## lacunar spinel GaMo4Se8, (3 1 1) facet, outermost layer Se, subsurface Se, Ga (out of GaMo) and 2 Mo, from the bulk band edges
DFT (r2SCAN) results
ionization potential (IP): 5.26 eV

## BaCu2SnS4 (space group P3121), (10-11) facet, outermost layer half a layer of Ba, subsurface S, from the bulk band edges
hybrid DFT (HSE06) results
ionization potential (IP): 4.35 eV

## La3SbSe6 (space group Cmc21), (0 2 1) facet, outermost layer 2 Se, subsurface La, from the bulk band edges
hybrid DFT (HSE06) results
ionization potential (IP): 5.71 eV

## MgCd3Te4 (space group I-42m), (1 1 0) facet, outermost layer Cd2Te2, subsurface MgCdTe2, from the bulk band edges
r²SCAN+rVV10 results
ionization potential (IP): 5.75 eV

## stannite Ag2CdGeSe4, (1 0 3) facet, outermost layer Ag, subsurface Se, from the bulk band edges
hybrid DFT (HSE06) results
ionization potential (IP): 5.78 eV

## Ca2SnSe3 (space group Immm), (1 0 3) facet, outermost layer Ca2SnSe3, subsurface Ca2SnSe3, from the bulk band edges
hybrid DFT (HSE06) results
ionization potential (IP): 4.08 eV

## Mg(OH)F (space group Pnma), (1 0 1) facet, outermost layer H, subsurface F, from the bulk band edges
hybrid DFT (HSE06) results
ionization potential (IP): 7.80 eV

## ZnBeSi2N4 (space group I-4), (102) surface, ending in N over ZnBeSi2N3, from the bulk band edges
DFT (r2SCAN) results
ionization potential (IP): 6.69 eV